Calculated properties

- MgCd5S4Se2 [Cm]: r²SCAN volume 26.1 Å^3/atom
- MgZn2CdTe2Se2 [Pm]: PBEsol+D3(BJ) theoretical energy band gap 0.65 eV